Calculated properties

[DFT-r2SCAN] fluorine-on-oxygen substitutional defect in InGaZnO₄ (amorphous), where the host O had one 1.96 Å bond to Zn and two bonds to In of 2.03 and 2.08 Å (remark: a learned potential made the glass; not checked against measurements; one site in one model; one of its charges may have a lower form; the ion has left its site, so it's more like an interstitial near a neutral vacancy; includes a lasting rearrangement of the glass): (+1/−1) transition level below the conduction band = -0.34 eV
[DD-PBE0] N on O's site in amorphous In-Ga-Zn oxide (In:Ga:Zn = 2:3:1), at an O site originally bonded to Ga at 1.81 Å, Ga at 1.87 Å, In at 2.25 Å (remark: a learned potential made the glass; not checked against measurements, and a related check on crystals missed; one site in one model): (+1/−1) transition level below the conduction band = 1.46 eV